Task: estimate the HSE06 result for C5Ge2Si3 (Imm2, no. 44) (remark: doubtful: it includes the strain energy of another functional's geometry).
Answer: ΔHf 0.76 eV atom⁻¹

Q: What does PET-OMat-S (machine-learned potential) give for PdPtFeTa (I-4m2, no. 119) (+1% biaxial strain parallel to (001))?
A: The minimum optical phonon frequency ω_min at the Γ point (imaginary modes negative) is 118.8 cm-1.

Task: estimate the SCAN result for Cu2IrTi (P4/mmm, no. 123).
Answer: cell volume per atom 12.9 A^3/atom

Q: What does r²SCAN give for CuV3 (Cmmm, no. 65) (cell parameters taken from V3Pd)?
A: The λe-ph is 0.933 and the mean free path le of conduction electrons at room temperature is 2.352 nm.

Q: What does HSE06 give for Ga2Al3P2N3 (R3m)?
A: The DOS within ~0.2 eV of EF is 0.031 states/eV per atom.

Task: estimate the r²SCAN result for Pt3Nb2 (Immm, no. 71).
Answer: cell volume per atom 16.1 A^3/atom

Q: What does r2SCAN+rVV10 give for B2NAs (P-4m2, no. 115) (+0.8% axial strain in the [001] direction)?
A: The cell volume per atom is 9.6 A^3/atom.

Q: What does WC give for Ge2Si (I41/amd, no. 141)?
A: The calculated minimum direct band gap is 0.478 eV.

Q: What does HISS give for Cu3Hf2Sc (P4/mmm, no. 123)?
A: The DOS within ~0.2 eV of EF is 0.765 states/eV per atom.

Task: estimate the SevenNet-l3i5 (machine-learned potential) result for RuCoMo2W (Fmm2, no. 42).
Answer: cell volume per atom 14.6 A^3/atom

Q: What does r2SCAN+SOC give for AgYSSe (R-3m, no. 166)?
A: The ΔHf is -1.47 eV atom⁻¹.

Task: estimate the LDA result for In2Au (Fm-3m, no. 225) (+1.6% axial strain in the [111] direction).
Answer: DOS within ~0.2 eV of EF 0.343 states/eV per atom and Fermi-surface average of vF 11.49 10⁵ m/s

Task: estimate the HISS result for RhIrTiMg (F-43m, no. 216) (remark: without LO-TO splitting).
Answer: highest phonon wavenumber at q = 0 (without LO–TO splitting) 359 cm-1

Task: estimate the HSE06 result for SrLaAsS (R3m) (+5.4% shear strain between [11-20] and [0001]).
Answer: calculated minimum direct band gap 1.622 eV

Q: What does PBEsol+SOC give for Al3InAsSb3 (Amm2, no. 38)?
A: The cell volume per atom is 28.8 A^3/atom.

Task: estimate the GGA-PBEsol result for Hf2ZrCN2 (I4mm).
Answer: c33 550.7 GPa, c44 159.0 GPa, ħω_p (directional average) 6.724 eV, in-plane Drude plasma frequency 7.322 eV, c-axis Drude plasma frequency 5.331 eV and orientation-averaged ρλ product 10.15 10⁻¹⁶ Ω m²